Within DFT-r2SCAN, Cu (Fm-3m, no. 225) (shear plane (111), shear direction [-1-12], remaining stresses zero) is found to have a τ_true at shear strain γ = 1.4% of 0.55 GPa, a τ_true at shear strain γ = 3.5% of 1.50 GPa, a τ_true at shear strain γ = 7% of 3.30 GPa and a τ_true at shear strain γ = 10.5% of 5.23 GPa. GaAs (F-43m, no. 216) (shear plane (110), shear direction [1-10], remaining stresses zero) was studied in RPBE, where its τ_true at shear strain γ = 1.4% equals 0.39 GPa, its τ_true at shear strain γ = 3.5% equals 0.98 GPa, its τ_true at shear strain γ = 7% equals 1.93 GPa, its τ_true at shear strain γ = 10.5% equals 2.83 GPa, its τ_true at shear strain γ = 14% equals 3.66 GPa and its τ_true at shear strain γ = 17.5% equals 4.39 GPa. An ordered alloy with Cd on 1 of 8 Al sites in AlN (P6_3mc, no. 186) (hexagonal wurtzite, P3m1-symmetric Al7CdN8 cell with no net charge, shear deformation in the (10-10)[-12-10] system, otherwise stress-free) was studied in DFT-PBEsol (remark: the magnetic moment jumps along the path), where its τ_true at shear strain γ = 1.4% equals 1.13 GPa, its τ_true at shear strain γ = 3.5% equals 2.83 GPa, its τ_true at shear strain γ = 7% equals 5.54 GPa, its τ_true at shear strain γ = 10.5% equals 7.98 GPa, its τ_true at shear strain γ = 14% equals 10.4 GPa and its τ_true at shear strain γ = 17.5% equals 12.3 GPa. Within DFT-PBEsol, MoSi2 (I4/mmm, no. 139) (C11b-type, sheared along [100] on the (011) plane, remaining stresses relaxed to zero) (remark: past the first instability in r2SCAN) is found to have a τ_true at shear strain γ = 17.5% of 27.4 GPa, a τ_true at shear strain γ = 18.5% of 27.6 GPa, a τ_true at shear strain γ = 19.2% of 27.6 GPa, a τ_true at shear strain γ = 20.1% of 27.0 GPa and a τ_true at shear strain γ = 21% of 26.2 GPa.